At the PBEsol level, an isolated sheet of ZnPSeS₂ shows a CBM depth below vacuum of 3.9 eV.